First-principles data

Q: What does PBEsol give for antipolar orthorhombic (Pbca) HfO2 with Al on 12.5% of the cation sites and compensating vacancies on 3.12% of the O sites, with the dopants clustered on neighbouring sites (fully relaxed Hf28Al4O62 supercell) (remark: not checked against measurements)?
A: The energy relative to the polar orthorhombic Pca2_1 phase is -12.5 meV per formula unit.

Task: estimate the B2GP-PLYP-D3(BJ)//ωB97X-D3(BJ) result for the gas-phase electron-impact dissociative ionization TeCl + e⁻ → Te⁺ + Cl + 2e⁻ (remark: not checked against measurements).
Answer: thermochemical onset at 0 K 11.46 eV

Task: estimate the ωB97M-V//ωB97X-D3(BJ) result for the gas-phase fragmentation of the rearranged CoOI⁺ cation to O⁺ and neutral CoI (remark: not checked against measurements; unsure, as CCSD(T) disagrees).
Answer: ΔE_diss(0 K) 8.33 eV

Task: estimate the r²SCAN result for Ru_Cu in cuprite Cu2O (remark: the spin is unsure).
Answer: number of unpaired electrons in the +1 charge state 2, number of unpaired electrons in the 0 charge state 3, number of unpaired electrons in the -1 charge state 2, local magnetic moment on the Ru atom in charge state +1, within its PAW sphere 1.61 Bohr magnetons, local magnetic moment on the Ru atom in charge state 0, within its PAW sphere 1.95 Bohr magnetons and local magnetic moment on the Ru atom in charge state -1, within its PAW sphere 1.75 Bohr magnetons